Computed values

MgRhGe2 (Cmcm) by r²SCAN => real relative permittivity (n² − k²) at 633 nm 2.2, imaginary part of the relative permittivity at 633 nm 22
VNbC (P3m1) by r²SCAN => real relative permittivity (n² − k²) at 633 nm 7.8, imaginary part of the relative permittivity at 633 nm 26
MnAlO(PO4) (P21/c) by r2SCAN+U => K_0 81 GPa
ZnAuY (Pnma) by r²SCAN => mean Y Bader volume 15.7 Å³, mean Au Bader volume 28.4 Å³, mean Zn Bader volume 16.8 Å³
ZnFeGeO4 (P4122) by r2SCAN+U => energy above hull (E_hull) 28 meV/atom, ρ 5.75 g cm⁻³
NbTi3B4 (Pm) by r²SCAN => mean imaginary part of the interband dielectric function from 800 to 2500 nm 17
Tl3Cs2Sb (C2/c) by r²SCAN => density of states at the Fermi energy including spin-orbit interaction 0.31 per eV per atom
HfMnSr2O6 (C2/m) by r2SCAN+U => ρ 6.83 g cm⁻³